Compound; System; Functional; Radial distance R of the 3 nearest N atoms from Sc [Å]; Radial force constant kr between Sc and each of its 3 nearest N neighbours [eV/Å²]; Separation between scandium and its 4th closest neighboring nitrogen atom [Å]; Sc–N stretching force constant for the 4th nearest N atom [eV/Å²]
wurtzite AlN; aluminum-site scandium, electrically neutral; GGA-PBEsol; 2.03; 10.9; 2.07; 8.4